SnTeS (P21/c); r2SCAN+rVV10; ε_STH − ε_VBM: 0.35 eV; self-trapping energy for holes: 0.03 eV
Ti15Sn8SiO48 (C2); r2SCANh; ΔEf: -2.79 eV atom⁻¹
Sc2Ir3Al (P-3m1), (10-12) facet; r2SCAN; work function φ: 4.33 eV
CsCo3O6 (Cmcm); r2SCAN; net magnetic moment μ: 0.00 Bohr magnetons per atom
MnCo5Ga4 (R-3m), (10-11) facet; r2SCAN; work function φ: 4.53 eV
BaNi2Si (Pmmn); r2SCAN; ΔEf: -0.47 eV atom⁻¹
Zr6ZnGa (P4/mmm), (113) facet; r2SCAN; work function φ: 3.80 eV
ScIrCu (Imma), (013) facet; r2SCAN; work function φ: 4.10 eV
SbTe2 (P-3m1), (11-20) surface; rev-vdW-DF2; surface formation energy: 0.38 J/m²
Ho2AlSi2 (Immm), (121) surface; r2SCAN; Ead (intact N2, r2SCAN): -0.75 eV
Ti3NbIr2 (Cmmm); r2SCAN; ρ_calc: 11.19 g cm⁻³; energy relative to competing phases: 0 meV per atom; cohesive energy Ec: 6.53 eV atom⁻¹; total DOS at the Fermi energy: 0.46 per eV per atom
Na2Sn2Se3 (P21/c); r2SCAN+rVV10; ΔEf: -0.77 eV atom⁻¹
MgNiIr (Imma), (211) facet; r2SCAN; work function φ: 4.31 eV
AgInTe2 (I-42d); r2SCAN+rVV10; ρ_calc: 5.93 g cm⁻³; energy relative to competing phases: -20 meV per atom; cohesive energy Ec: 3.03 eV atom⁻¹ [expt.: density 6.08 g/cm³ (chalcopyrite), cohesive energy 2.68 eV per atom (mass spectrometry)]
Ag8Cd4MnSn3Se12S4 (Cm); r2SCAN+rVV10; ρ_calc: 5.56 g cm⁻³; energy relative to competing phases: 52 meV per atom; cohesive energy Ec: 3.18 eV atom⁻¹; total DOS at the Fermi energy: 0.17 per eV per atom
HfAl2Ge (I-4m2); r2SCAN; B0: 113 GPa
ScHf4N4 (I4/m), isolated Rh solute atom; r2SCAN; enthalpy of solution of Rh: 0.97 eV; solution energy of Rh at the solubility limit: 2.58 eV; Rh solute misfit volume ΔV: 3.5 Å3
Sc4AsS3 (I4/mmm); r2SCAN+rVV10; rigidity modulus: 64 GPa; Young's modulus: 159 GPa
Y3Pd2Ag3 (Cmcm), (021) surface; r2SCAN+rVV10; work function φ: 3.51 eV
Ga2SiTe (P-4m2); r2SCAN+rVV10; rigidity modulus: 36 GPa; Young's modulus: 91 GPa
kesterite-type Ag2ZnGeS4; HSE06 with spin-orbit coupling where it matters, averaged at 300 K, over all directions; average effective mass of holes with the HSE06 hybrid functional: 1.01 m_e
Sc2Co12P7 (P-6); r2SCAN+rVV10; net magnetic moment μ: 0.29 Bohr magnetons per atom
Mg2InPN4 (Pc); r2SCAN; B0: 154 GPa
vanadium monoxide (VO) (Pmmn), (100) facet, on: cation; r2SCAN+U (remark: with the H2O split); Ead of H2O on a metal(loid) cation: -2.57 eV